According to revPBE+SOC, an isolated sheet of GeS (-0.75% uniaxial strain along a shortest lattice vector) has an ionization potential of 5.05 eV. At the DFT (PBEsol) level, an isolated sheet of PbGeCTe (-2% biaxial strain in its plane) (remark: doubtful) shows a DOS within ~0.2 eV of EF of 0.222 states/eV per atom. According to DFT (PBEsol), AlIn3N4 (No. 6) (+1.5% biaxial strain in the (001) plane) has a CBM effective mass of 0.06 m0. According to MACE-MPA-0 (machine-learned potential), Hf5CP4 (No. 166) has an incompressibility of 140 GPa. According to MACE-MPA-0 (machine-learned potential), Ti3SrBa2O9 (No. 6) has a formation energy per atom of -3.25 eV per atom. According to PBE+D3, GaP has an average ε∞ of 10.47, a direction-averaged n(0) of 3.236 and a refractive index difference ne − no of 0.000. When it is measured, the electronic permittivity is 9 (zincblende, 298 K) and the refractive index is 3.32. At the DFT (LDA) level, GaAgSeTe (No. 8) (-0.8% uniaxial strain along [001]) shows a mean atomic volume of 21.9 Å^3/atom. According to DFT (r2SCAN), MnSe (No. 26) (-3% uniaxial strain along [100]) has a highest spin magnetic moment among all atomic sites of 4.160 μ_B. At the optB88-vdW level, orthorhombic NiMnGe (+3.6% uniaxial strain along [010]) shows a total magnetic moment per atom of 0.98 μB per atom. At the SCAN level, Cu2CaGe2 (No. 139) (remark: doubtful: it includes the strain energy of another functional's geometry) shows a formation energy per atom of -0.45 eV per atom. According to DFT (PBE), NiPtCoFe (No. 47) (-0.8% biaxial strain in the (001) plane) has a distance from platinum to the furthest atom in its first coordination sphere of 2.616 angstrom and a lattice strain Δd/d0 of the (001) planes of 0.794 %. According to DFT (PBEsol), ZrOSe (No. 216) has a unit-cell edge length a of 5.928 angstrom, a mass density of 5.937 g/cm3 and a nearest-neighbor distance averaged over all atoms of 2.567 angstrom.